crystal; symmetry; method; volume [Å³ per atom]
Ta2GaC; R3m; PET-OMAD-S (machine-learned potential); 14
Sc3CoAl3Ge2; P-62m; r2SCAN; 17
2H-SnS2; P-3m1; HSE06+D3(BJ); 22
InBiCl6; P312; PET-MAD-S 1.6+D3(BJ) (machine-learned potential); 29